Simulation summary

When cubic perovskite strontium titanium oxide is calculated with DFT (r2SCAN), the density is 5.11 g/cm^3, the formation energy with respect to competing phases is -46 meV/atom and the cohesive energy is 6.44 eV per atom. When it is measured, the density is 5.12 g/cm³ (293 K). We ran DFT (r2SCAN) on potassium tetraperoxotantalate (K$_{3}$Ta(O$_{2}$)$_{4}$) in I-42m and found that its density is 3.93 g/cm^3, its formation energy with respect to competing phases is 123 meV/atom and its cohesive energy is 4.34 eV per atom. When Nb$_{13}$Pt$_{3}$ in Amm2 is calculated with DFT (r2SCAN), the density is 10.67 g/cm^3, the formation energy with respect to competing phases is 91 meV/atom, the cohesive energy is 6.54 eV per atom and the Fermi-level density of states is 0.83 per eV per atom. We ran DFT (r2SCAN) on YMoC$_{2}$ in Pnma and found that its density is 6.66 g/cm^3, its formation energy with respect to competing phases is 29 meV/atom, its cohesive energy is 6.61 eV per atom and its Fermi-level density of states is 0.33 per eV per atom. We ran rev-vdW-DF2 on lanthanum tritelluride (LaTe$_{3}$) in Cmcm and found that its density is 6.74 g/cm^3, its formation energy with respect to competing phases is -11 meV/atom and its Fermi-level density of states is 0.25 per eV per atom. When LaTe3 (Cmcm) is measured, the density is 6.88 g/cm³ (orthorhombic (pseudotetragonal)). When Fe$_{6}$SnGe in P4/mmm is calculated with DFT (r2SCAN), the density is 8.35 g/cm^3, the formation energy with respect to competing phases is 100 meV/atom, the cohesive energy is 4.33 eV per atom and the Fermi-level density of states is 0.53 per eV per atom. We ran r2SCAN+rVV10 on BaTl$_{8}$ in I4/mmm and found that its density is 10.91 g/cm^3, its formation energy with respect to competing phases is 10 meV/atom, its cohesive energy is 2.51 eV per atom and its Fermi-level density of states is 0.49 per eV per atom. We ran DFT (r2SCAN) on RuNbO4 in C2/m and found that its density is 6.40 g/cm^3, its formation energy with respect to competing phases is 87 meV/atom, its cohesive energy is 6.04 eV per atom and its Fermi-level density of states is 0.19 per eV per atom. We ran DFT (r2SCAN) on protoenstatite (magnesium metasilicate) and found that its density is 3.10 g/cm^3, its formation energy with respect to competing phases is 6 meV/atom and its cohesive energy is 6.04 eV per atom. In experiments on it, the density is 3.1 g/cm³ (protoenstatite, theoretical (X-ray) density). We ran DFT (r2SCAN) on Ba$_{3}$NbO$_{6}$ in P1 and found that its density is 5.70 g/cm^3, its formation energy with respect to competing phases is 93 meV/atom and its cohesive energy is 5.82 eV per atom. When ZrMn$_{6}$GaSn$_{5}$ in P-6m2 is calculated with DFT (r2SCAN), the density is 7.63 g/cm^3, the formation energy with respect to competing phases is 18 meV/atom, the cohesive energy is 3.56 eV per atom and the Fermi-level density of states is 0.57 per eV per atom. When ZnGaAlTe4 in I-4 is calculated with DFT (r2SCAN), the density is 5.16 g/cm^3, the formation energy with respect to competing phases is 1 meV/atom and the cohesive energy is 2.95 eV per atom. When Dy$_{2}$Cu$_{12}$Ga$_{5}$ in R-3m is calculated with DFT (r2SCAN), the density is 8.87 g/cm^3, the formation energy with respect to competing phases is 53 meV/atom and the Fermi-level density of states is 0.41 per eV per atom. We ran r2SCAN+rVV10 on Ba$_{2}$Sr$_{6}$Ni in Fm-3m and found that its density is 3.12 g/cm^3, its formation energy with respect to competing phases is 37 meV/atom, its cohesive energy is 2.32 eV per atom and its Fermi-level density of states is 0.68 per eV per atom. When CuScSeS in P3m1 is calculated with r2SCAN+rVV10, the density is 4.68 g/cm^3 and the cohesive energy is 4.90 eV per atom. When Zr3TaC2N2 in R-3m is calculated with DFT (r2SCAN), the density is 8.74 g/cm^3, the formation energy with respect to competing phases is -3 meV/atom, the cohesive energy is 7.64 eV per atom and the Fermi-level density of states is 0.29 per eV per atom. We ran r2SCAN+rVV10 on MgRh2Sb in Fm-3m (no spin) and found that its density is 9.43 g/cm^3, its cohesive energy is 4.60 eV per atom and its Fermi-level density of states is 0.998 per eV per atom. We ran r2SCAN+rVV10 on β-SnS in Cmcm and found that its density is 5.25 g/cm^3, its formation energy with respect to competing phases is 23 meV/atom and its cohesive energy is 3.77 eV per atom. When SnS (Pnma) is measured, the cohesive energy is 682 kJ/mol, or 3.53 eV per atom (heats of formation). When SnS (orthorhombic, Pnma) is measured, the density is 5.2 g/cm³. We ran DFT (r2SCAN) on Sc2HfN3 in P-3m1 and found that its density is 7.52 g/cm^3, its formation energy with respect to competing phases is 13 meV/atom, its cohesive energy is 6.95 eV per atom and its Fermi-level density of states is 0.17 per eV per atom. When sulvanite-type copper vanadium selenide is calculated with DFT (r2SCAN), the density is 5.33 g/cm^3, the formation energy with respect to competing phases is -124 meV/atom and the cohesive energy is 3.88 eV per atom. We ran DFT (r2SCAN) on ReCd$_{11}$As$_{24}$ in C222 and found that its density is 5.92 g/cm^3, its formation energy with respect to competing phases is 101 meV/atom and its cohesive energy is 2.49 eV per atom. We ran DFT (r2SCAN) on Ho$_{4}$Pd$_{10}$Ga$_{21}$ in C2/m and found that its density is 9.01 g/cm^3, its formation energy with respect to competing phases is -4 meV/atom and its Fermi-level density of states is 0.27 per eV per atom. We ran DFT (r2SCAN) on Ga$_{3}$AlSb$_{4}$ in I-42m and found that its density is 5.18 g/cm^3, its formation energy with respect to competing phases is 2 meV/atom and its cohesive energy is 3.03 eV per atom. When InAlO$_{2}$ in R-3m is calculated with DFT (r2SCAN), the density is 6.16 g/cm^3, the formation energy with respect to competing phases is 66 meV/atom, the cohesive energy is 5.31 eV per atom and the Fermi-level density of states is 0.00 per eV per atom.